First-principles data

r²SCAN predicts that Li3Dy2ErSe6 (C2/m, no. 12) has a formation energy from the elements of -1.96 eV per atom.

r²SCAN predicts that Y2MgZrO6 (P21/c, no. 14) has a shortest Mg–O distance of 2.07 Å, a shortest Zr–O distance of 2.07 Å and a shortest Y–O distance of 2.23 Å.

r²SCAN gives ZrV2B2 (I4/mmm, no. 139) (remark: metallic, and in good metals electrons carry most of the heat) an electronic thermal conductivity from the Wiedemann–Franz law at room temperature of 62 W m⁻¹ K⁻¹, a B/G of 1.61, a longitudinal acoustic velocity of 8.05 km s⁻¹, a transverse acoustic velocity of 4.70 km s⁻¹, an average acoustic velocity of 5.21 km s⁻¹, a θ_Debye of 684 K and a lower limit of lattice thermal conductivity of 1.9 W m⁻¹ K⁻¹.

r²SCAN gives CaPb2I6 (R-3m) a r2SCAN band gap without spin-orbit coupling of 2.78 eV.

r2SCAN+U predicts that TlBa2LaCu2O7 (Pmm2, no. 25) has a maximum sphere-projected spin moment of 0.58 μB and an energy difference E_non-AM − EAM between the most stable non-altermagnetic and altermagnetic orders of -157 meV per magnetic atom.

r2SCAN+rVV10 gives La4AgTe2Se (P2/m) an elastic stiffness C11 of 91.1 GPa, an elastic stiffness C12 of 37.9 GPa, an elastic stiffness C13 of 49.8 GPa, an elastic stiffness C22 of 92.0 GPa, an elastic stiffness C23 of 49.7 GPa and an elastic stiffness C33 of 79.6 GPa.

r²SCAN predicts that parkerite-type Rh3Bi2S2 has a ħω_p (intraband, unscreened) of 2.47 eV, a smallest principal Drude plasma energy ħω_p of 1.86 eV, a lowest plasmon excitation energy of 20.12 eV, a solar absorptance of an opaque sample of 48 %, a visible transmittance T_vis at a film thickness of 10 nm of 23 % and a hyperbolic spectral bandwidth Δ(ħω) of 0.00 eV.

r2SCAN+rVV10 gives ordered Mg0.25Cd0.75Te (P-43m, no. 215) a formation energy from the elements of -0.64 eV per atom.

r²SCAN gives CaNiGaSi (R3m, no. 160) a partial DOS of Ca 3d states at EF per eV and Ca atom of 0.33, a partial DOS of Ni 3d states at EF per eV and Ni atom of 0.36, a partial DOS of Ga 4s states at EF per eV and Ga atom of 0.048, a partial DOS of Ga 4p states at EF per eV and Ga atom of 0.36 and a partial DOS of Si 3p states at EF per eV and Si atom of 0.30.

r2SCAN+rVV10 shifted to the HSE06 gap predicts that Sr2SnS4 (P21/m, no. 11) has a long-wavelength refractive index of 2.21, an electronic contribution to the dielectric constant of 4.87, a 589 nm refractive index of 2.30, a Δn (long-wavelength limit) of 0.053, a double refraction for 589 nm light of 0.046 and a Vd of 16.

r²SCAN gives Ca2Cu7Zn3 (P2/m, no. 10) a partial DOS of Ca 3d states at EF per eV and Ca atom of 0.59, a partial DOS of Cu 3d states at EF per eV and Cu atom of 0.10 and a partial DOS of Zn 3d states at EF per eV and Zn atom of 0.010.

r2SCAN+rVV10 gives KTcP (P4/nmm) an average Bader charge of K of 0.70 e, an average Bader charge of Tc of 0.31 e and an average Bader charge of P of -1.01 e.

r²SCAN gives Ce2HfGeN5 (Cmc21, no. 36) a shortest Ge–N distance of 1.87 Å, a shortest Hf–N distance of 2.10 Å and a shortest Ce–N distance of 2.36 Å.

r2SCAN+rVV10 predicts that PbAuCl3 (P21/c, no. 14) has a VBM-referenced center of mass of the occupied Cl 3p partial DOS of -2.49 eV.

r²SCAN gives K8ZnTl10 (P4/nnc, no. 126) a shortest Zn–Tl distance of 2.90 Å and a shortest K–Tl distance of 3.52 Å.

r²SCAN predicts that Y3FeSi3 (C2/m) has a K0 of 92 GPa.

r²SCAN gives Sc8As3PS4 (R-3m, no. 166) a main component Vzz of the EFG tensor at As of 0.45 ×10²¹ V/m², a quadrupole asymmetry parameter for arsenic of 0.43, a magnitude of the As quadrupole coupling constant of 3.40 MHz, a frequency of the uppermost As NQR line of 1.75 MHz, a main component Vzz of the EFG tensor at P of 0.36 ×10²¹ V/m² and a quadrupole asymmetry parameter for phosphorus of 0.00.

r²SCAN predicts that V2ZnN (P63/mmc) has a volume dependence of the magnetic moment, ∂ln m/∂ln V of 3.72 and a bulk modulus (K) of 169 GPa.

r²SCAN predicts that ZrTiCu2 (Fm-3m) has a μ0M of 0.33 T and a spin polarisation at the Fermi level of -17 %.

r²SCAN predicts that Rb3TlPu2O9 (P-3m1, no. 164) has an effective mass of holes in the a–b plane of 4.2 m_0 and a mh* along c of 1.3 m_0.

r²SCAN predicts that Y3PdCd3Ge2 (P-62m, no. 189) has an Im ε_inter at ħω = 0.5 eV of 16, an Im ε_inter at ħω = 0.75 eV of 36, an Im ε_inter at ħω = 1 eV of 25, an Im ε_inter at ħω = 1.25 eV of 20, an Im ε_inter at ħω = 1.5 eV of 18 and an Im ε_inter at ħω = 2 eV of 17.

r²SCAN gives TiPt6Zn5 (C2/m, no. 12) a K0 of 201 GPa.

r²SCAN predicts that Ca4Nb2O9 (P21/c, no. 14) has an average Bader charge of Ca of 1.60 e, an average Bader charge of Nb of 2.83 e and an average Bader charge of O of -1.34 e.

r²SCAN predicts that KAl3(SO4)2(OH)6 (R-3m, no. 166) has a formation energy from the elements of -2.00 eV per atom. As measured, KAl3(SO4)2(OH)6 (R-3m) has a formation enthalpy of -5170 kJ/mol (alunite, 298 K).